Computed values

* wolframite-type GaTaO4: r2SCAN rms displacement of O along one axis at 0 K 5.1 pm, rms displacement of O along one axis at room temperature 6.9 pm, rms displacement of Ga along one axis at 0 K 3.5 pm, rms displacement of Ga along one axis at room temperature 6.2 pm, rms displacement of Ta along one axis at 0 K 2.7 pm, rms displacement of Ta along one axis at room temperature 5.6 pm
* CuAl3As2Se2 (P-4m2), T = 600 K: r2SCAN cubic anharmonic force as a percentage of the harmonic force at classical thermal displacements 26, 100 × τ_4ph⁻¹/τ_total⁻¹ for heat-carrying modes 25, percent of lattice heat conduction due to interband phonon tunneling 3